{"formula": "the second transition state in the aqueous cleavage of the Ge-Si bond of GeH(OH)2-SiH3 (a cluster model of SiGe) by F⁻ with NH4⁺", "case": "3 further explicit waters, etchant at 1 mol/L, its parts already together, associative path; at this point: Ge-Si breaks", "xc": "ωB97M-V/SMD//B3LYP-D4", "Ge–Si(leaving group) Wiberg bond index": 0.12, "partial charge on the central Ge from IAO population analysis [e]": 1.51, "intrinsic atomic orbital (IAO) charge of the departing silicon [e]": -0.27}